Mg6Si3Ge (space group Amm2, #38)
functional: r2SCAN
formation enthalpy: -0.1 eV atom⁻¹

Sc3BC3 (space group P4/mmm, #123), neutral Sc-site vacancy (V_Sc) (6-fold site), 28-atom cell, from the pure elements
functional: PBEsol
defect formation enthalpy ΔH_f: 7.7 eV

A15 Nb3Sn (space group Pm-3n), Ge substituting for Nb, 1 in 24
functional: rMS-RPBEl
remark: doubtful: it includes the strain energy of another functional's geometry
substitution energy: 0.0 eV

CsCl-type CoAl, Ge substitutional on Al (Ge_Al), 1 in 16
functional: optB88-vdW
remark: doubtful: it includes the strain energy of another functional's geometry
substitution energy: 1.5 eV

MgCuAs (magnesium copper arsenide) (space group P3m1, #156), (11-20) facet, 8.2 Å film
functional: HSE03
ionization potential: 4.6 eV

TiWCr2N2 (titanium tungsten chromium nitride) (space group P4mm, #99), C substitutional on N (C_N) (next to 1 Cr, 1 Ti and 4 W), 1 in 8
functional: MS0
remark: doubtful: it includes the strain energy of another functional's geometry
substitution energy: 0.8 eV

La2GeBr2 (space group P-3m1)
functional: HSE06+D3(BJ)
calculated largest eigenvalue gap in the neighborhood of the Fermi level: 0.688 eV
calculated energy gap between occupied and unoccupied states: 0.688 eV

BaAg intermetallic (space group Pnma, #62), (010) facet, 4.9 Å film
functional: SOGGA
remark: doubtful
electronic DOS in a window of about ±0.2 eV centered on the Fermi energy: 0.547 states/eV per atom

Mg2Sc3Ni2 (space group Cmmm), (110) surface, 10.8 Å film
functional: r2SCAN
remark: doubtful
surface energy σ: 1.4 J/m²

Mn3Ga2Al (space group Cmmm), (100) surface, 7.6 Å film
functional: LDA
work function φ: 4.4 eV

Ba2WAlO6 (barium tungsten aluminum oxide) (space group I4/mmm, #139), neutral O self-interstitial (O_i), 30-atom cell, from the pure elements
functional: PBEsol
defect formation enthalpy ΔH_f: 3.8 eV

Rb5CoTeO2 (space group P4/mmm, #123), Cs substitutional on Rb (Cs_Rb) (10-fold site), 1 in 20
functional: r2SCAN
lattice parameter a: 5.685 Å
cell parameter along the c axis: 9.243 Å
average distance from the dopant site to its 2 nearest neighbors: 2.945 Å
per-atom volume change ΔV/V_0: 0.851 %